Computed values

r²SCAN gives the Vac_{Ge} (q = 0) defect (4-fold site) in Au4Ge3Sr2Zn (#115) (supercell of 30 atoms) a mean outward shift of the defect site's first shell of neighbours of 0.077 Å and a largest shift of a host atom of 0.156 Å.
GGA-PBEsol gives SrPbScBiO6 (R3) an electron effective mass of 0.65 electron masses.
LDA predicts that Cl8NW2 (#2) has a density of states within about 0.4 eV of the Fermi level of 0.623 states/eV per atom.
vdW-DF2 gives the Vac_{N} (q = 0) defect (site 2 of 3) in GaIn2N3 (#9) (36-atom host supercell, chemical potentials taken from the elemental phases) (remark: doubtful: it includes the strain energy of another functional's geometry) a formation energy of 1.74 eV.
r²SCAN gives CrFeRh14 (#123) (remark: doubtful) a density of states within about 0.4 eV of the Fermi level of 1.156 states/eV per atom, a spin polarisation near the Fermi level of 6.89 % and a largest spin moment on one atom of 3.422 μB.
BEEF-vdW gives the Ni_{Cu} defect in AgCo2Cu (#139) (substitution level 1/9) a density of states within about 0.4 eV of the Fermi level of 1.094 states/eV per atom, a spin polarisation near the Fermi level of -73.99 %, a net spin moment of the cell of 30.8 μB and a largest spin moment on one atom of 1.726 μB.
PET-OMAD-S (machine-learned potential) predicts that the P_{Te} defect (site 1 of 2) in ordered Sc3AsTe1.5Se0.5 (#2) (substitution level 1/9) has a substitution energy of -0.56 eV.
r2SCAN+SOC gives the (11-20) surface of MgYAlGe2 (P3m1) (6.4 Å film) (remark: doubtful: it includes the strain energy of another functional's geometry) a surface energy of 1.18 J/m².